Computed values

r²SCAN+rVV10 run on La7CoBr12 (R-3) finished: main component Vzz of the EFG tensor at Co = -8.59 ×10²¹ V/m², asymmetry parameter of the electric field gradient at Co = 0.53, abs(CQ) for Co = 87.3 MHz, highest nuclear quadrupole resonance frequency of cobalt = 18.2 MHz
r2SCAN meta-GGA run on Sr2PdScO6 (P21/c) finished: orbital-resolved DOS at EF for Sr 4d (eV⁻¹ per Sr atom) = 0.065, orbital-resolved DOS at EF for Pd 4d (eV⁻¹ per Pd atom) = 1.12, orbital-resolved DOS at EF for Sc 3d (eV⁻¹ per Sc atom) = 0.018, orbital-resolved DOS at EF for O 2p (eV⁻¹ per O atom) = 0.50